Relaxed structures from a DFT study of the reaction La-O + CH3OH → La-OCH3 + H-O of one molecule with one La-O bond in amorphous LaAlO3

They can include metastable forms, forms that only their symmetry keeps from distorting, and reference structures, such as a clean host or a free molecule. Many lattices were held, and may come from another functional. Learned potentials proposed many of the starting structures, and made any amorphous part.

A cell of the film with the gas or its products, at a minimum along the reaction's path (21 Al, 1 C, 4 H, 21 La and 64 O atoms), relaxed in r2SCAN+rVV10:
111
Lattice="11.3085 -0.0974 0.2055 -0.0969 11.4172 0.0077 0.2044 0.0072 11.6078" pbc="T T T"
O 11.03 3.332 0.343
Al 9.378 4.213 0.448
La 3.527 5.953 0.514
O 8.236 5.715 0.562
O 0.976 6.038 0.651
Al 1.239 10.46 0.723
O 2.424 3.789 0.757
O 6.268 10.159 0.778
O 5.279 3.883 0.89
O 0.843 0.753 0.992
O 8.263 2.958 1.109
O 3.686 1.293 1.15
Al 0.624 4.43 1.346
Al 7.934 9.918 1.303
Al 3.899 2.989 1.393
O 0.112 9.257 1.583
O 5.314 6.913 1.659
La 10.062 7.179 1.699
O 8.811 11.315 1.825
O 10.177 4.811 2.09
O 8.041 8.345 2.088
La 6.917 4.907 2.304
O 2.156 10.452 2.468
La 4.749 10.632 2.49
La 1.66 1.394 2.9
O 5.827 1.526 3.011
O 1.053 4.02 3.03
La 8.021 1.496 3.121
Al 0.676 9.771 3.149
O 3.703 3.191 3.175
O 3.28 5.901 3.158
Al 4.674 6.953 3.332
O 4.054 8.543 3.742
Al 2.585 4.456 3.783
O 9.664 6.997 4.014
O 6.701 10.343 3.971
O 7.97 3.868 4.1
O 11.231 11.055 4.084
Al 4.715 2.127 4.195
O 6.082 6.317 4.2
O 0.936 8.354 4.188
O 3.626 0.739 4.313
La 7.618 8.159 4.526
La 10.234 4.323 4.651
Al 2.623 8.459 4.791
O 0.275 2.2 4.975
Al 10.836 7.474 5.209
Al 10.652 0.602 5.335
O 8.979 1.086 5.271
O 2.428 3.943 5.445
O 5.388 2.612 5.703
O 11.331 5.923 5.85
O 2.556 9.913 5.776
Al 3.302 0.079 5.89
O 3.032 7.276 5.993
La 6.917 -0.026 6.113
Al 1.44 2.678 6.213
La 6.887 4.492 6.168
O 10.05 8.7 6.232
O 8.074 6.486 6.539
O 2.408 1.318 6.774
O 6.626 8.88 6.761
O 10.911 0.007 6.95
O 4.63 11.262 6.884
O 9.065 3.916 6.973
La 1.946 5.599 7.143
La 4.336 8.803 7.337
H 10.877 7.96 7.377
H 1.486 8.985 7.388
Al 9.803 10.014 7.384
O 0.704 3.534 7.526
O 5.495 6.579 7.744
Al 7.094 7.404 7.653
O 0.164 7.477 7.746
O 8.314 10.785 7.762
O 6.882 1.439 8.026
La 9.333 1.853 8.121
La 4.681 2.088 8.093
C 1.236 8.272 8.176
H 2.118 7.653 8.381
O 6.235 4.018 8.576
La 9.658 5.625 8.553
La 1.176 11.294 8.65
O 3.556 4.458 8.661
Al 5.094 5.317 8.914
O 10.465 9.653 8.905
O 3.056 9.896 8.884
H 1.047 8.741 9.132
O 7.986 7.289 9.155
O 0.937 5.652 9.43
O 11.199 1.477 9.593
O 2.826 1.43 9.827
La 6.934 10.868 9.818
La 1.418 3.358 9.86
O 5.291 8.916 9.987
O 9.245 4.051 10.209
O 8.396 1.194 10.318
O 5.396 1.09 10.385
Al 3.591 9.176 10.371
O 5.388 5.905 10.524
Al 10.399 9.225 10.562
La 7.003 3.053 10.677
Al 1.079 6.852 10.687
O 2.648 7.723 10.763
O 0.427 10.392 10.825
O 10.845 7.576 10.915
Al 3.817 0.719 11.094
La 6.939 7.546 11.277
O 8.829 9.592 11.259
O 3.166 10.456 11.536
La 10.296 1.016 11.698

A cell of the film with the gas or its products, at a minimum along the reaction's path (21 Al, 1 C, 4 H, 21 La and 64 O atoms), relaxed in r2SCAN+rVV10:
111
Lattice="11.3085 -0.0974 0.2055 -0.0969 11.4172 0.0077 0.2044 0.0072 11.6078" pbc="T T T"
O 11.067 3.264 0.399
O 0.998 5.965 0.539
La 3.547 5.96 0.548
Al 9.42 4.2 0.552
O 8.214 5.692 0.736
O 2.458 3.76 0.779
O 6.333 10.122 0.806
Al 1.353 10.444 0.751
O 5.319 3.898 0.909
O 0.917 0.734 1.008
O 3.849 1.28 1.114
O 8.326 2.916 1.181
Al 3.947 2.982 1.387
Al 0.666 4.398 1.35
Al 7.987 9.907 1.393
O 0.224 9.197 1.605
O 5.323 6.952 1.668
La 10.129 7.157 1.74
O 8.886 11.319 1.816
O 10.258 4.819 2.106
O 8.127 8.336 2.163
La 6.919 4.825 2.462
O 2.234 10.448 2.481
La 4.794 10.662 2.5
La 1.681 1.404 2.923
O 1.084 4.027 3.047
O 5.957 1.656 3.143
La 8.164 1.477 3.18
O 3.717 3.188 3.161
O 3.305 5.923 3.168
Al 0.744 9.764 3.159
Al 4.707 6.976 3.345
O 4.083 8.568 3.749
Al 2.624 4.463 3.771
O -0.004 11.17 3.827
O 6.768 10.37 3.873
O 9.771 6.855 4.081
Al 4.734 2.191 4.235
O 8.127 3.831 4.229
O 6.126 6.343 4.178
O 3.699 0.758 4.326
O 0.951 8.409 4.288
La 7.647 8.209 4.47
La 10.347 4.448 4.767
Al 2.666 8.491 4.818
O 0.308 2.123 5.064
O 9.056 0.98 5.316
Al 10.802 7.602 5.314
Al 10.721 0.473 5.377
O 2.382 3.981 5.423
O 5.176 2.843 5.755
O 2.656 9.944 5.794
Al 3.386 0.11 5.914
O 9.662 8.89 5.855
O 3.086 7.297 6.002
La 6.922 11.29 6.107
Al 1.491 2.675 6.241
O 11.295 6.124 6.174
La 7.059 4.113 6.388
H 8.912 7.094 6.529
O 8.136 6.502 6.617
O 6.6 8.784 6.736
O 2.485 1.335 6.803
O 4.714 11.307 6.931
O 10.859 11.205 6.959
O 9.27 3.922 7.054
H 0.805 9.315 7.141
La 2.145 5.575 7.182
H 1.163 7.684 7.248
La 4.339 8.812 7.356
O 7.109 1.8 7.503
Al 9.797 9.778 7.511
O 0.851 3.563 7.576
Al 7.018 7.381 7.738
O 5.501 6.474 7.761
C 0.576 8.434 7.773
O 8.257 10.648 7.793
O 10.526 8.03 8.011
La 9.45 1.729 8.058
La 4.731 2.067 8.116
La 9.855 5.69 8.68
La 1.201 11.293 8.677
O 6.238 3.962 8.76
O 3.582 4.444 8.784
H 1.033 8.58 8.759
O 2.934 9.741 8.854
Al 5.126 5.291 9.009
O 7.947 7.305 9.204
O 10.293 10.215 9.185
O 0.913 5.787 9.283
O 11.321 1.57 9.621
O 2.93 1.447 9.847
La 1.489 3.382 9.908
O 5.308 8.95 9.914
La 7.112 10.687 9.936
O 8.44 1.199 10.218
O 5.528 0.988 10.27
O 9.295 4.146 10.348
Al 3.607 9.15 10.34
O 5.395 5.974 10.576
Al 1.109 6.889 10.632
Al 10.463 9.267 10.615
La 7.113 3.032 10.768
O 2.685 7.698 10.751
O 10.865 7.588 10.899
O 0.568 10.334 10.875
Al 3.955 0.69 11.06
La 7.001 7.48 11.382
O 8.89 9.507 11.383
O 3.273 10.443 11.523
La 10.378 0.976 11.657

A cell of the film after the reaction (21 Al, 1 C, 4 H, 21 La and 64 O atoms), relaxed in r2SCAN+rVV10:
111
Lattice="11.3085 -0.0974 0.2055 -0.0969 11.4172 0.0077 0.2044 0.0072 11.6078" pbc="T T T"
O 11.011 3.296 0.298
La 3.53 5.907 0.388
Al 9.367 4.218 0.481
O 0.966 5.95 0.479
O 2.402 3.717 0.689
O 8.16 5.662 0.724
O 6.271 10.158 0.712
Al 1.243 10.435 0.714
O 5.228 3.892 0.801
O 0.864 0.742 0.973
O 3.81 1.237 1.073
O 8.325 2.881 1.103
Al 3.89 2.95 1.325
Al 0.634 4.378 1.269
Al 7.93 9.915 1.252
O 5.226 7.021 1.496
O 0.137 9.173 1.576
O 8.847 11.289 1.731
La 10.083 7.119 1.782
O 8.097 8.36 2.044
O 10.233 4.814 2.053
O 2.139 10.406 2.443
La 4.663 10.531 2.369
La 6.853 4.681 2.454
La 1.661 1.358 2.891
O 1.032 3.981 2.959
O 3.277 5.857 3.018
La 8.115 1.416 3.127
O 6.031 2.161 3.058
O 3.601 3.127 3.093
Al 0.643 9.728 3.147
Al 4.652 6.942 3.18
O 3.991 8.511 3.605
Al 2.562 4.441 3.68
O 6.652 10.52 3.745
O 6.083 6.345 4.009
O 11.236 11.072 3.971
O 3.847 0.695 4.211
Al 4.717 2.236 4.163
O 8.16 3.809 4.193
O 9.582 6.832 4.221
La 7.534 8.298 4.33
O 0.83 8.394 4.311
La 10.373 4.354 4.708
Al 2.606 8.429 4.724
O 0.278 2.104 4.992
Al 10.663 0.474 5.316
O 9.005 1.001 5.274
O 2.319 3.961 5.334
Al 10.647 7.634 5.472
H 8.622 6.412 5.644
O 9.404 9.1 5.637
O 5.046 2.834 5.737
O 2.71 9.901 5.658
Al 3.445 0.061 5.803
O 3.092 7.228 5.879
O 11.279 5.991 6.083
La 6.922 11.235 6.076
Al 1.487 2.621 6.159
La 7.032 3.976 6.314
O 8.094 6.332 6.476
O 6.569 8.747 6.631
O 2.484 1.263 6.659
O 4.716 11.248 6.895
O 10.833 11.231 6.904
O 9.257 3.852 7.035
H 1.446 7.755 7.048
La 2.092 5.536 7.097
H 1.113 9.382 7.086
O 10.746 8.106 7.31
La 4.314 8.745 7.298
Al 9.758 9.794 7.33
O 7.041 1.743 7.424
O 0.88 3.473 7.527
Al 7.049 7.311 7.549
C 0.753 8.445 7.521
O 5.498 6.452 7.664
O 8.259 10.677 7.797
La 9.403 1.697 8.027
La 4.662 2.024 8.052
La 9.811 5.659 8.52
H 0.878 8.426 8.6
La 1.139 11.258 8.631
O 6.175 3.899 8.658
O 3.529 4.474 8.759
O 2.893 9.728 8.776
Al 5.11 5.266 8.9
O 7.98 7.241 9.02
O 10.357 9.899 8.997
O 0.827 5.779 9.199
O 11.242 1.514 9.575
O 2.851 1.42 9.789
La 1.44 3.363 9.841
O 5.24 8.916 9.863
La 6.987 10.698 9.87
O 5.439 0.99 10.215
O 8.372 1.192 10.168
O 9.22 4.179 10.267
Al 3.535 9.126 10.273
O 5.449 5.918 10.466
Al 1.029 6.857 10.572
O 2.609 7.669 10.646
Al 10.394 9.234 10.565
La 7.058 3.053 10.702
O 0.438 10.361 10.845
O 10.781 7.558 10.883
Al 3.873 0.672 11.009
O 8.791 9.532 11.23
La 7.016 7.407 11.271
O 3.174 10.418 11.465
La 10.304 1.03 11.634

A cell of the film after the gas was taken out (21 Al, 21 La and 63 O atoms), relaxed in r2SCAN+rVV10:
105
Lattice="11.3085 -0.0974 0.2055 -0.0969 11.4172 0.0077 0.2044 0.0072 11.6078" pbc="T T T"
O 11.015 3.281 0.324
Al 9.375 4.215 0.443
O 0.968 5.928 0.547
La 3.521 5.901 0.534
O 8.2 5.72 0.613
Al 1.206 10.452 0.662
O 2.408 3.712 0.789
O 6.315 10.073 0.758
O 5.255 3.881 0.882
O 0.843 0.74 0.97
O 3.716 1.243 1.135
O 8.248 2.972 1.116
Al 8.007 9.902 1.25
Al 0.613 4.368 1.336
Al 3.909 2.943 1.399
O 0.123 9.252 1.564
O 5.329 6.911 1.661
La 10.117 7.138 1.744
O 8.803 11.329 1.804
O 10.187 4.79 2.068
O 8.152 8.374 2.111
La 6.914 4.854 2.331
O 2.175 10.44 2.43
La 4.802 10.621 2.515
La 1.668 1.374 2.886
O 5.903 1.637 2.999
O 1.035 4.053 3.05
O 3.3 5.897 3.146
Al 0.685 9.781 3.128
La 8.098 1.496 3.171
O 3.682 3.168 3.184
Al 4.691 6.959 3.335
O 4.041 8.547 3.737
Al 2.586 4.461 3.772
O 6.669 10.366 4.005
O 8.086 3.88 4.149
O 9.794 6.856 4.115
O 11.265 11.086 4.06
Al 4.754 2.147 4.189
O 6.1 6.317 4.205
O 0.898 8.4 4.239
O 3.71 0.725 4.295
La 7.681 8.172 4.551
La 10.253 4.48 4.767
Al 2.603 8.517 4.792
O 0.259 2.196 5.021
O 8.99 0.996 5.345
Al 10.684 0.558 5.376
Al 10.784 7.617 5.37
O 2.356 4.056 5.453
O 5.335 2.703 5.706
O 2.563 9.971 5.767
Al 3.341 0.12 5.884
O 9.75 8.918 5.948
O 3.009 7.328 5.984
Al 1.44 2.731 6.218
La 6.908 4.495 6.191
La 6.892 11.295 6.221
O 11.206 6.259 6.4
O 8.057 6.512 6.552
O 2.439 1.375 6.738
O 6.636 8.892 6.773
O 10.95 -0.073 6.983
O 9.116 3.967 6.959
O 4.617 11.278 6.963
La 2.027 5.7 7.218
La 4.305 8.81 7.318
Al 9.842 9.908 7.394
O 0.73 3.588 7.544
O 5.466 6.58 7.744
Al 7.066 7.417 7.67
O 6.926 1.461 7.949
O 8.419 10.728 7.956
La 9.355 1.862 8.109
La 4.696 2.11 8.085
La 9.723 5.751 8.507
O 6.208 4.029 8.577
La 1.209 11.186 8.582
O 10.691 9.209 8.721
O 3.526 4.506 8.772
O 2.677 9.413 8.77
Al 5.091 5.339 8.944
O 7.953 7.328 9.171
O 0.822 5.808 9.267
O 11.213 1.434 9.54
O 2.815 1.415 9.768
La 1.379 3.348 9.821
O 5.176 9.01 9.864
La 6.926 10.856 9.864
O 9.259 4.113 10.207
O 8.38 1.237 10.303
Al 3.468 9.093 10.289
O 5.384 1.105 10.355
Al 10.424 9.147 10.444
O 5.403 5.945 10.54
Al 1.055 6.855 10.645
La 7.03 3.087 10.681
O 2.633 7.649 10.841
O 0.353 10.4 10.762
O 10.809 7.539 10.978
Al 3.799 0.721 11.057
O 8.872 9.627 11.169
La 6.938 7.537 11.302
O 3.073 10.459 11.373
La 10.299 0.979 11.651

A cell of the film with the gas or its products, at a minimum along the reaction's path (21 Al, 1 C, 4 H, 21 La and 64 O atoms), relaxed in r2SCAN+rVV10:
111
Lattice="11.3085 -0.0974 0.2055 -0.0969 11.4172 0.0077 0.2044 0.0072 11.6078" pbc="T T T"
H 4.263 8.251 0.272
O 11.017 3.223 0.415
La 3.59 5.816 0.374
O 1.033 5.85 0.411
Al 0.976 10.484 0.445
Al 9.422 4.24 0.507
O 8.224 5.711 0.716
O 2.424 3.666 0.789
O 5.293 3.781 0.825
O 0.782 0.7 0.977
H 3.473 9.608 1.039
O 6.233 10.107 1.031
O 3.759 1.208 1.145
O 8.305 2.957 1.154
C 3.825 8.601 1.223
Al 0.654 4.372 1.331
Al 3.919 2.926 1.386
O 2.72 7.814 1.604
O 0.283 9.305 1.574
La 10.194 7.203 1.786
O 8.775 11.312 1.818
O 5.412 6.543 1.888
H 4.646 8.538 1.916
O 10.275 4.876 2.06
Al 7.677 9.982 2.06
O 8.162 8.294 2.229
La 6.916 4.756 2.401
H 2.837 7.317 2.463
O 2.388 10.539 2.761
La 4.759 10.84 2.774
La 1.645 1.406 2.874
O 1.076 4.058 3.042
Al 0.852 9.817 3.144
La 8.249 1.562 3.226
O 3.772 3.311 3.15
O 6.007 1.683 3.406
O 3.213 6.048 3.433
Al 4.807 6.809 3.561
Al 2.587 4.495 3.814
O 7.019 10.334 3.755
O -0.015 11.168 3.828
O 4.324 8.469 4.021
O 8.23 3.854 4.212
O 9.901 6.855 4.162
O 1.01 8.411 4.243
Al 4.709 2.36 4.345
O 3.63 0.975 4.398
O 6.185 6.115 4.41
La 7.78 7.964 4.702
Al 2.714 8.52 4.843
La 10.37 4.507 4.852
O 0.328 2.144 5.043
Al 10.764 0.503 5.388
O 9.083 0.963 5.351
Al 10.906 7.65 5.394
O 2.306 4.051 5.464
O 2.686 10.025 5.716
O 5.05 3.091 5.846
Al 3.355 0.19 5.927
O 9.798 8.921 5.928
O 2.982 7.399 6.136
La 7.009 11.277 6.191
Al 1.471 2.71 6.262
La 7.003 4.365 6.276
O 11.289 6.282 6.422
O 8.097 6.474 6.64
O 6.742 8.862 6.786
O 2.451 1.37 6.86
O 4.738 11.378 6.861
O 9.261 3.982 6.986
O 10.892 11.302 7.013
La 2.099 5.691 7.271
La 4.385 8.872 7.304
Al 9.839 9.886 7.397
O 7.036 1.735 7.513
O 0.768 3.565 7.581
Al 7.091 7.39 7.749
O 5.469 6.634 7.796
O 8.432 10.768 7.968
La 9.396 1.871 8.064
La 4.726 2.147 8.097
La 9.776 5.789 8.527
O 6.204 4.06 8.644
O 2.675 9.563 8.622
La 1.17 11.253 8.633
O 10.654 9.052 8.656
O 3.541 4.631 8.996
Al 5.137 5.41 9.008
O 0.743 5.801 9.208
O 7.966 7.269 9.248
O 11.182 1.476 9.594
O 2.809 1.524 9.778
O 5.102 9.17 9.812
La 1.336 3.392 9.876
La 6.951 10.763 10.049
O 8.315 1.292 10.21
Al 3.373 9.145 10.152
O 5.375 1.081 10.313
O 9.31 4.162 10.287
Al 10.252 9.069 10.35
O 2.628 7.599 10.513
O 5.557 6.022 10.584
Al 1.045 6.842 10.569
La 7.082 3.174 10.684
O 11.379 10.329 10.894
Al 3.775 0.751 11.026
O 10.812 7.545 11.012
O 8.678 9.469 10.982
O 2.806 10.545 11.177
La 7.157 7.54 11.478
La 10.168 1.006 11.651

A cell of the film with the gas or its products, at a minimum along the reaction's path (21 Al, 1 C, 4 H, 21 La and 64 O atoms), relaxed in r2SCAN+rVV10:
111
Lattice="11.3085 -0.0974 0.2055 -0.0969 11.4172 0.0077 0.2044 0.0072 11.6078" pbc="T T T"
H 4.316 8.282 0.237
O 11.035 3.228 0.404
La 3.587 5.897 0.378
Al 0.994 10.444 0.391
Al 9.422 4.223 0.509
O 1.002 5.918 0.493
O 8.223 5.683 0.705
O 2.41 3.717 0.794
O 5.284 3.787 0.82
O 0.795 0.643 0.964
O 6.304 10.342 0.994
O 8.315 2.93 1.142
H 3.463 9.54 1.126
O 3.73 1.236 1.15
Al 0.653 4.38 1.334
C 4.015 8.609 1.259
Al 3.895 2.957 1.37
O 0.398 9.221 1.522
H 5.014 8.78 1.679
O 5.503 6.536 1.761
La 10.168 7.186 1.776
O 8.885 11.313 1.837
O 3.289 7.681 1.96
Al 7.719 10.031 2.021
O 10.262 4.852 2.072
O 8.133 8.322 2.165
La 6.867 4.773 2.415
La 4.79 10.89 2.776
La 1.636 1.349 2.865
O 2.411 10.514 2.86
O 1.066 4.058 3.056
Al 0.853 9.784 3.11
La 8.261 1.568 3.204
O 3.791 3.326 3.151
H 2.481 6.588 3.203
Al 4.705 7.035 3.319
O 6.018 1.69 3.436
O 3.15 5.987 3.586
O 7.043 10.363 3.718
Al 2.557 4.364 3.876
O 11.268 11.03 3.992
O 9.878 6.865 4.137
O 4.357 8.619 4.133
O 8.194 3.876 4.22
O 1.004 8.399 4.233
O 6.048 6.252 4.26
O 3.62 1 4.413
Al 4.717 2.366 4.357
La 7.7 7.961 4.655
La 10.323 4.522 4.849
Al 2.692 8.667 4.861
O 0.345 2.102 5.032
O 9.087 0.963 5.325
Al 10.758 0.468 5.36
Al 10.873 7.66 5.378
O 2.293 4.019 5.522
O 5.015 3.127 5.847
O 2.552 10.106 5.823
Al 3.335 0.234 5.947
O 9.768 8.931 5.904
O 2.913 7.473 6.117
La 7.005 11.279 6.171
Al 1.418 2.7 6.298
La 6.985 4.344 6.286
O 11.262 6.286 6.402
O 8.068 6.458 6.57
O 4.823 -0.032 6.846
O 6.74 8.86 6.777
O 2.445 1.406 6.905
O 9.241 3.979 6.976
O 10.881 11.289 6.994
La 2.086 5.732 7.247
La 4.385 8.875 7.287
O 7.034 1.765 7.446
Al 9.815 9.882 7.378
O 0.677 3.591 7.574
Al 7.088 7.369 7.707
O 5.457 6.62 7.759
La 9.396 1.86 8.045
O 8.42 10.782 7.953
La 4.717 2.161 8.102
La 9.793 5.761 8.517
O 6.207 4.052 8.648
O 10.638 9.037 8.627
O 2.668 9.49 8.648
La 1.179 11.2 8.586
O 3.535 4.599 8.907
Al 5.121 5.395 8.973
O 0.787 5.813 9.233
O 7.975 7.216 9.198
O 11.202 1.444 9.565
O 2.805 1.513 9.779
La 1.334 3.373 9.841
O 5.117 9.158 9.803
La 6.94 10.778 10.07
O 8.324 1.304 10.187
Al 3.396 9.136 10.177
O 5.373 1.114 10.317
O 9.33 4.155 10.282
Al 10.238 9.054 10.32
O 5.524 6.028 10.539
Al 1.025 6.855 10.607
O 2.594 7.645 10.636
La 7.083 3.177 10.694
O 11.387 10.296 10.859
Al 3.777 0.76 11.03
O 10.767 7.523 10.991
O 8.67 9.464 10.954
O 2.844 10.542 11.187
La 7.178 7.487 11.427
La 10.185 1 11.625

A cell of the film after the reaction (21 Al, 1 C, 4 H, 21 La and 64 O atoms), relaxed in r2SCAN+rVV10:
111
Lattice="11.3085 -0.0974 0.2055 -0.0969 11.4172 0.0077 0.2044 0.0072 11.6078" pbc="T T T"
H 4.194 8.323 0.273
Al 0.944 10.41 0.29
O 11.001 3.214 0.351
O 0.95 5.894 0.441
Al 9.38 4.226 0.473
La 3.509 5.94 0.451
O 8.18 5.696 0.679
O 2.38 3.713 0.757
O 5.258 3.777 0.815
O 0.805 0.57 0.98
O 6.272 10.352 0.983
O 3.67 1.207 1.143
O 8.276 2.938 1.112
H 3.386 9.595 1.167
Al 3.858 2.941 1.333
Al 0.616 4.354 1.287
C 3.938 8.664 1.3
O 0.374 9.22 1.452
H 4.955 8.828 1.673
O 5.456 6.585 1.773
La 10.108 7.168 1.757
O 8.875 11.328 1.777
O 10.231 4.838 2.034
O 3.24 7.745 2.041
Al 7.712 10.046 1.975
O 8.104 8.337 2.144
La 6.829 4.793 2.393
La 4.818 10.892 2.788
La 1.594 1.348 2.864
O 1.024 3.984 3.007
O 3.75 3.307 3.118
Al 0.696 9.786 3.062
La 8.236 1.565 3.173
O 2.381 10.262 3.18
Al 4.659 7.07 3.347
O 5.989 1.675 3.439
H 2.413 6.593 3.41
O 3.132 5.943 3.521
O 7.05 10.419 3.676
Al 2.51 4.341 3.829
O 11.165 11.083 3.914
O 9.751 6.827 4.123
O 4.439 8.701 4.147
O 8.134 3.874 4.193
O 0.817 8.422 4.183
Al 4.679 2.367 4.331
O 5.989 6.238 4.271
O 3.563 1.009 4.377
La 7.606 7.985 4.641
Al 2.598 8.925 4.617
La 10.258 4.513 4.836
O 0.322 2.093 5.017
Al 10.705 0.478 5.337
O 9.043 1.008 5.324
Al 10.758 7.661 5.339
O 2.221 4.067 5.484
O 4.958 3.126 5.823
O 2.779 7.561 5.834
Al 3.277 0.287 5.934
O 9.652 8.936 5.865
O 2.455 10.169 5.878
La 6.95 11.314 6.168
Al 1.366 2.749 6.279
La 6.915 4.376 6.261
O 11.167 6.298 6.374
O 7.961 6.488 6.578
O 4.768 0.001 6.814
O 6.647 8.889 6.765
O 2.403 1.47 6.897
O 9.166 4.008 6.945
O 10.837 11.258 6.952
La 2.027 5.852 7.138
La 4.262 8.867 7.107
Al 9.745 9.874 7.345
O 6.983 1.785 7.463
O 0.588 3.653 7.521
O 5.326 6.654 7.739
Al 6.97 7.4 7.707
O 8.372 10.8 7.93
La 9.356 1.886 8.018
La 4.659 2.198 8.092
La 9.725 5.802 8.484
La 1.164 11.177 8.515
O 6.136 4.097 8.64
O 10.544 8.986 8.582
O 2.622 9.406 8.601
O 3.447 4.59 8.793
Al 5.012 5.417 8.957
O 0.751 5.873 9.159
O 7.866 7.22 9.193
O 11.185 1.443 9.493
O 2.755 1.514 9.756
La 1.298 3.412 9.753
O 5.108 9.156 9.819
La 6.887 10.79 10.032
Al 3.383 9.106 10.126
O 8.299 1.316 10.167
O 9.292 4.168 10.247
O 5.325 1.13 10.311
Al 10.17 9.046 10.281
O 5.385 6.048 10.535
Al 0.981 6.865 10.571
La 7.04 3.184 10.665
O 2.548 7.655 10.659
O 11.328 10.305 10.778
O 8.61 9.464 10.929
Al 3.725 0.752 11.004
O 10.724 7.535 10.976
O 2.802 10.525 11.12
La 7.08 7.509 11.402
La 10.169 1.013 11.568
